Simulation summary

Q: What does LAK on r²SCAN geometries give for an In atom (bonded to 5 O; to 6 O without the defect; 2.83 Å from the defect) at interstitial H (charge -1; as a hydroxyl; nearest metals In at 2.5 Å, In at 2.6 Å, Ga at 2.6 Å, In at 2.6 Å and In at 2.8 Å) in amorphous phase of In-Ga-Zn-O with 3:2:1 cation stoichiometry (remark: such values missed their lab check, which had only other elements; a learned potential made the glass; it may ionize in a larger cell; metals trap two of the electrons, and in HSE06 such forms are almost never as stable as charge +1)?
A: The C_Q(¹¹⁵In) is -127 MHz.

Task: estimate the r²SCAN result for an In atom (bonded to 6 O; 3.91 Å from the defect) at interstitial H (charge -1; as a hydroxyl; nearest metals Ga at 2.5 Å, Ga at 2.5 Å, In at 2.6 Å, In at 2.7 Å and In at 2.8 Å) in amorphous In-Ga-Zn oxide (In:Ga:Zn = 4:1:1) (remark: such values missed their lab check, which had only other elements; a learned potential made the glass; the structure isn't a minimum in HSE06; metals trap two of the electrons, and in HSE06 such forms are almost never as stable as charge +1).
Answer: C_Q(¹¹⁵In) -163 MHz and electric field gradient asymmetry parameter 0.66

Task: estimate the LAK on r²SCAN geometries result for an In atom (bonded to 5 O at 2.10 to 2.26 Å) in amorphous phase of In-Ga-Zn-O with 3:1:1 cation stoichiometry (defect-free quenched configuration #6) (remark: such values missed their lab check, which had only other elements; a learned potential made the glass).
Answer: C_Q(¹¹⁵In) 297 MHz

Task: estimate the r²SCAN result for an In atom (bonded to 5 O; 3.40 Å from the defect) at an O vacancy (charge 0; the missing O was bonded to 2 In and 1 Zn; nearest metals In at 1.2 Å, In at 2.1 Å, Zn at 2.2 Å, Zn at 3.1 Å and In at 3.4 Å) in amorphous oxide of In and Zn in the atomic ratio 5:1 (remark: such values missed their lab check, which had only other elements; a learned potential made the glass).
Answer: C_Q(¹¹⁵In) 316 MHz and electric field gradient asymmetry parameter 0.52